First-principles data

* monoclinic NaBi₃S₅ (C2/m, monoclinic): r2SCAN+rVV10 shear modulus 22 GPa, Young's modulus 58 GPa
* triclinic Se₈S (P1, triclinic): r2SCAN shear modulus 7 GPa, Young's modulus 18 GPa
* tetragonal Ba₃TeO₆ (I4₁/a, tetragonal): r2SCAN+rVV10 shear modulus 45 GPa, Young's modulus 117 GPa
* orthorhombic TaO(AsO₄) (P2₁2₁2₁, orthorhombic): r2SCAN shear modulus 45 GPa, Young's modulus 108 GPa
* cubic Ta₄Fe₅Sb₄ (P4̄3m, cubic): r2SCAN shear modulus 88 GPa, Young's modulus 228 GPa
* AlZr6N8 (Fm-3m): r2SCAN shear modulus 169 GPa, Young's modulus 412 GPa
* trigonal Si₂As₂Te₅ (P3̄m1, trigonal): r2SCAN+D4 shear modulus 26 GPa, Young's modulus 64 GPa
* monoclinic Hf(TeO₃)₂ (P2₁/c, monoclinic): r2SCAN+rVV10 shear modulus 43 GPa, Young's modulus 107 GPa
* Li4MoO5 (Cc): r2SCAN+U shear modulus 63 GPa, Young's modulus 148 GPa
* orthorhombic LiZn₃ (Pnma, orthorhombic): r2SCAN shear modulus 35 GPa, Young's modulus 89 GPa
* monoclinic Nb₆C₅N (C2/m, monoclinic): r2SCAN shear modulus 198 GPa, Young's modulus 489 GPa
* orthorhombic Sc₆Ti₂O₁₃ (Amm2, orthorhombic): LDA shear modulus 63 GPa, Young's modulus 167 GPa
* monoclinic Tl₂ZrSe₃ (P2₁/m, monoclinic): r2SCAN shear modulus 16 GPa, Young's modulus 40 GPa
* monoclinic KMn₂FeO₆ (C2/m, monoclinic): r2SCAN+U shear modulus 36 GPa, Young's modulus 92 GPa
* orthorhombic MgCrRhS₄ (Imma, orthorhombic): r2SCAN shear modulus 36 GPa, Young's modulus 95 GPa
* orthorhombic MnVSiO₄ (Imma, orthorhombic): r2SCAN+U shear modulus 94 GPa, Young's modulus 244 GPa